PBEsol on r²SCAN geometries run on Nb4N3 [I4/mmm, #139], Al impurity, Δμ_i ≤ 0 and vacancy E_f ≥ 0 as the only bounds on the rich limits, no limits from other compounds (remark: the same calculation in r2SCAN missed its lab check) finished: equilibrium activation energy of diffusion by Nb vacancies, from its most stable site (Nb-rich) = 5.45 eV, equilibrium activation energy of diffusion by Nb vacancies, from its most stable site (N-rich) = 3.42 eV
DFT-r2SCAN run on NbN (niobium nitride) [P-6m2, #187], Mo impurity, Δμ_i ≤ 0 and vacancy E_f ≥ 0 as the only bounds on the rich limits, no limits from other compounds (remark: this method missed its lab check) finished: equilibrium activation energy of diffusion by Nb vacancies, from its most stable site (Nb-rich) = 6.86 eV, equilibrium activation energy of diffusion by Nb vacancies, from its most stable site (N-rich) = 4.20 eV
optB86b-vdW on r²SCAN geometries run on NbC (niobium carbide) [Fm-3m, #225], Ru impurity, Δμ_i ≤ 0 and vacancy E_f ≥ 0 as the only bounds on the rich limits, no limits from other compounds (remark: the same calculation in r2SCAN missed its lab check; this route is in doubt) finished: equilibrium activation energy of diffusion by Nb vacancies, from its most stable site (Nb-rich) = 7.73 eV, equilibrium activation energy of diffusion by C vacancies, from its most stable site (Nb-rich) = 5.09 eV, equilibrium activation energy of diffusion by Nb vacancies, from its most stable site (C-rich) = 7.61 eV, equilibrium activation energy of diffusion by C vacancies, from its most stable site (C-rich) = 5.47 eV
optB86b-vdW on r²SCAN geometries run on Nb2N (diniobium nitride) [P-31m, #162], Co impurity, Δμ_i ≤ 0 and vacancy E_f ≥ 0 as the only bounds on the rich limits, no limits from other compounds (remark: the same calculation in r2SCAN missed its lab check; this route is in doubt) finished: equilibrium activation energy of diffusion by Nb vacancies, from its most stable site (Nb-rich) = 5.35 eV, equilibrium activation energy of diffusion by Nb vacancies, from its most stable site (N-rich) = 3.77 eV